First-principles data

According to r2SCAN with semicore states, a Ga atom (bonded to 4 O at 1.82 to 1.90 Å) in low-density amorphous InGaZnO4 (5.24 g/cm³) (quenched sample no. 1, free of defects) (remark: such values missed their lab check; a learned potential made the glass; the sign means little, as η is near 1) has a C_Q(⁷¹Ga) of 11.9 MHz. At the r2SCAN meta-GGA level, a Ga atom (bonded to 5 O; 3.53 Å from the defect) at an O vacancy (charge 0; the missing O was bonded to 1 In and 2 Ga; nearest metals Ga at 1.4 Å, Ga at 1.7 Å, In at 2.3 Å, Ga at 3.5 Å and Zn at 3.6 Å) in amorphous In-Ga-Zn oxide (In:Ga:Zn = 2:3:1) (remark: such values missed their lab check; a learned potential made the glass) shows a C_Q(⁷¹Ga) of 15.2 MHz and an asymmetry parameter of the nuclear quadrupole interaction of 0.34. According to LAK on r2SCAN geometries, a Ga atom (bonded to 4 O at 1.80 to 1.90 Å) in a-InGaZnO (In:Ga:Zn = 3:1:1) (quenched sample no. 3, free of defects) (remark: such values missed their lab check; a learned potential made the glass) has a C_Q(⁷¹Ga) of -15.5 MHz. According to HSE06 on r2SCAN geometries, a Ga atom (bonded to 5 O at 1.89 to 1.94 Å) in amorphous oxide of Ga and Zn in the atomic ratio 5:1 (quenched sample no. 2, free of defects) (remark: such values missed their lab check; a learned potential made the glass) has a C_Q(⁷¹Ga) of 14.5 MHz. At the HSE06 on r2SCAN geometries level, a Ga atom (bonded to 4 O; 3.74 Å from the defect) at an O vacancy (charge 0; the missing O was bonded to 3 Ga; nearest metals Ga at 1.5 Å, Ga at 1.7 Å, Ga at 2.2 Å, Ga at 3.3 Å and Ga at 3.5 Å) in am-Ga2O3 (remark: such values missed their lab check; a learned potential made the glass) shows a C_Q(⁷¹Ga) of 24.8 MHz. According to r2SCAN meta-GGA, a Ga atom (bonded to 4 O; 3.55 Å from the defect) at an O vacancy holding one H (charge -1; as H on metal; the missing O was bonded to 3 In; nearest metals In at 1.5 Å, In at 2.2 Å, Ga at 2.5 Å, In at 2.7 Å and In at 3.5 Å) in a-InGaZnO (In:Ga:Zn = 3:1:2) (remark: such values missed their lab check; a learned potential made the glass; it may ionize in a larger cell; metals trap two of the electrons, and in HSE06 such forms are almost never as stable as charge +1; includes a lasting rearrangement of the glass) has a C_Q(⁷¹Ga) of -10.8 MHz and an asymmetry parameter of the nuclear quadrupole interaction of 0.80. At the HSE06 on r2SCAN geometries level, a Ga atom (bonded to 4 O at 1.84 to 1.89 Å) (the lower in coupling of 2 such) in amorphous In-Ga oxide (In:Ga = 1:1) (defect-free, quenched sample 4) (remark: such values missed their lab check; a learned potential made the glass) shows a C_Q(⁷¹Ga) of -20.0 MHz. At the HSE06 on r2SCAN geometries level, a Ga atom (bonded to 6 O; 3.47 Å from the defect) at interstitial H (charge -1; as H on metal; nearest metals In at 1.9 Å, Ga at 2.4 Å, In at 2.6 Å, Ga at 2.9 Å and In at 3.0 Å) in amorphous oxide of In and Ga in the atomic ratio 2:1 (remark: such values missed their lab check; a learned potential made the glass; usually not the lowest form at this charge) shows a C_Q(⁷¹Ga) of 17.1 MHz. At the HSE06 on r2SCAN geometries level, a Ga atom (bonded to 4 O; 3.32 Å from the defect) at interstitial H (charge -1; as H on metal; nearest metals In at 1.9 Å, In at 2.0 Å, Ga at 3.2 Å, Ga at 3.3 Å and In at 3.3 Å) in a-InGaZnO (In:Ga:Zn = 2:1:1) (remark: such values missed their lab check; a learned potential made the glass; usually not the lowest form at this charge) shows a C_Q(⁷¹Ga) of -8.5 MHz. According to HSE06 on r2SCAN geometries, a Ga atom (bonded to 4 O; 3.63 Å from the defect) at an O vacancy holding one H (charge +1; as H on metal; the missing O was bonded to 2 Ga and 2 Zn; nearest metals Ga at 1.7 Å, Zn at 2.5 Å, Zn at 2.7 Å, Zn at 3.4 Å and Ga at 3.6 Å) in amorphous oxide of Ga and Zn in the atomic ratio 1:2 (remark: such values missed their lab check; a learned potential made the glass; includes a lasting rearrangement of the glass) has a C_Q(⁷¹Ga) of 20.0 MHz. At the r2SCAN with semicore states level, a Ga atom (bonded to 4 O at 1.81 to 1.86 Å) in a-InGaZnO (In:Ga:Zn = 3:2:1) (quenched sample no. 1, free of defects) (remark: such values missed their lab check; a learned potential made the glass) shows a C_Q(⁷¹Ga) of 12.5 MHz. At the LAK on r2SCAN geometries level, a Ga atom (bonded to 4 O; 3.19 Å from the defect) at interstitial H (charge -1; as H on metal; nearest metals In at 1.9 Å, Zn at 2.0 Å, In at 2.0 Å, Ga at 3.2 Å and In at 3.5 Å) in a-InGaZnO (In:Ga:Zn = 4:1:1) (remark: such values missed their lab check; a learned potential made the glass; usually not the lowest form at this charge) shows a C_Q(⁷¹Ga) of 19.7 MHz.